compound	case	functional	lowest Wiberg bond order from Fe to the ligand's O	highest Wiberg bond order from Fe to the ligand's O	lowest Fe–OH2 Wiberg bond index	WBI_max(Fe–OH₂)
[Fe(NO₃)₃(H₂O)₂] in aqueous solution	pentagonal bipyramidal, sextet, ligand bound by 5 O; ligand, in any protonation state: nitrate	ωB97M-V/SMD//B3LYP-D4 with no outer waters	0.21	0.31	0.23	0.25